Computed values

We ran r2SCAN+rVV10 on Cu6 In1 P3 (Pmm2) and found that its ΔHf is -0.06 eV/atom.